[r²SCAN] Ba₂SrAg₃O₆ (space group P4/mmm): plasma energy ħω_p = 2.68 eV, root-mean-square Fermi velocity = 3.25 ×10⁵ m/s, interconnect figure of merit ρλ = 34.6 ×10⁻¹⁶ Ω m², plasma frequency along the direction where it is lowest = 0.57 eV, maximum plasma frequency = 3.26 eV, product of resistivity and electron mean free path along the most favourable axis = 23.5 ×10⁻¹⁶ Ω m²
[r²SCAN] Mg3In4Ga (space group C2/m): interband part of Im ε(ω) at a photon energy of 0.5 eV = 115, interband part of Im ε(ω) at a photon energy of 0.75 eV = 98, interband part of Im ε(ω) at a photon energy of 1 eV = 72, interband part of Im ε(ω) at a photon energy of 1.25 eV = 48, interband part of Im ε(ω) at a photon energy of 1.5 eV = 30, interband part of Im ε(ω) at a photon energy of 2 eV = 21
[r²SCAN] URuGa (space group P6̄2m): avg. Bader charge (U) = 1.25 e, avg. Bader charge (Ru) = -1.19 e, avg. Bader charge (Ga) = -0.07 e
[r2SCAN+U] Cu₂PdF₆ (space group C2/c): avg. Bader vol. (Cu) = 11.6 Å³, avg. Bader vol. (Pd) = 16.7 Å³, avg. Bader vol. (F) = 14.2 Å³
[r²SCAN] Zr₂ZnP (space group P2₁/m): interband part of Im ε(ω) at a photon energy of 0.5 eV = 33, interband part of Im ε(ω) at a photon energy of 0.75 eV = 28, interband part of Im ε(ω) at a photon energy of 1 eV = 22, interband part of Im ε(ω) at a photon energy of 1.25 eV = 23, interband part of Im ε(ω) at a photon energy of 1.5 eV = 21, interband part of Im ε(ω) at a photon energy of 2 eV = 16
[r²SCAN] IrAlSi (space group Pmn21): avg. Bader charge (Ir) = -2.97 e, avg. Bader charge (Al) = 2.06 e, avg. Bader charge (Si) = 0.91 e
[r²SCAN] NH4FrF2 (space group Pnma): avg. Bader charge (Fr) = 0.93 e, avg. Bader charge (N) = -1.30 e, avg. Bader charge (H) = 0.52 e, avg. Bader charge (F) = -0.86 e
[r²SCAN] La₃TiN₄ (space group Pmn2₁): average volume per atom = 19 A^3/atom
[r2SCAN+rVV10] Y₈As₄Se₃ (space group C2/m): N(EF) = 0.44 per eV per atom
[HSE] Sr₃ZnIrO₆ (space group C2/c): theoretical minimum vertical gap between the valence and conduction bands = 1.41 eV
[r²SCAN] CrAl₃ (space group I4/mmm): electric field gradient Vzz at Cr = -1.98 ×10²¹ V/m², asymmetry parameter of the electric field gradient at Cr = 0.00, Cr quadrupolar coupling magnitude = 7.17 MHz, highest Cr NQR frequency = 3.59 MHz
[r²SCAN] ScZrAu (space group Pnma): shortest Zr–Au distance = 2.75 Å, shortest Sc–Au distance = 2.85 Å
[r2SCAN+rVV10] RbK₃Au₂As₂ (space group Pm): enthalpy of formation = -0.6 eV per atom
[r2SCAN+rVV10] Cs3KS4 (space group Immm): average volume per atom = 37 A^3/atom
[r2SCAN+rVV10 shifted to the HSE06 gap] SbCl₂F₅ (space group P1̄): principal refractive index at 589 nm (22° from a) = 1.46, refractive index at 589 nm in a direction 21° from the b axis = 1.49, n(589 nm) at 24° from c = 1.66
[r²SCAN] Sr₂Ag₂In (space group C2/m): ε′(633 nm) = -8.7, absorptive part ε2 of the complex permittivity for 633 nm light = 12